{"formula": "reaction MoO₂F₂* + H* → MoO₂F* + HF* on the Mo(110) surface", "xc": "r²SCAN+rVV10//rev-vdW-DF2", "remark": "this method puts whole depositions too far uphill", "ΔE_rxn (species adsorbed separately) [eV]": 1.52}
{"formula": "In-Ga-O in the amorphous phase (In:Ga at. ratio 1:5)", "case": "In atom (bonded to 5 O; 3.91 Å from the defect) at an O vacancy (charge 0; the missing O was bonded to 3 Ga; nearest metals Ga at 1.4 Å, Ga at 1.5 Å, Ga at 2.3 Å, Ga at 2.7 Å and Ga at 3.4 Å)", "xc": "HSE06 on r²SCAN geometries", "remark": "such values missed their lab check, which had only other elements; a learned potential made the glass; includes a lasting rearrangement of the glass", "¹¹⁵In quadrupolar coupling constant C_Q [MHz]": -323}
{"formula": "Co", "sg": "Fm3̄m", "case": "V_Co, in the lowest-energy configuration along its migration path", "xc": "DFT-PBEsol", "ΔM_tot (defective minus pristine cell) [μ_B]": -1.2}
{"formula": "β-Si₃N₄(0001) terminated with 6.0 NH₂ and 6.0 NH groups per nm²", "case": "reaction N-SiH2I* + H → N-SiH2* + HI (ligand's removal by a hydrogen atom; following N-H* + SiH2I2 → N-SiH2I* + HI; the grafted Si is bonded to one NH of the surface), A_cell = 1.50 nm²", "xc": "transition-state theory on r²SCAN+rVV10", "remark": "not checked against measurements; the products lie above the transition state; the saddle may be that of another motion", "log_10 r for barrier crossing from the gas phase (r in s⁻¹ per unoccupied site, p = 1 Torr, T = 100 °C)": 4.7, "log_10 r for barrier crossing from the gas phase (r in s⁻¹ per unoccupied site, p = 1 Torr, T = 200 °C)": 5.0, "log_10 r for barrier crossing from the gas phase (r in s⁻¹ per unoccupied site, p = 1 Torr, T = 300 °C)": 5.2, "log_10 r for barrier crossing from the gas phase (r in s⁻¹ per unoccupied site, p = 1 Torr, T = 400 °C)": 5.4, "base-10 logarithm of the forward reaction rate constant (s⁻¹) from the adsorbed complex at 100 °C": 10.0, "base-10 logarithm of the forward reaction rate constant (s⁻¹) from the adsorbed complex at 200 °C": 10.7}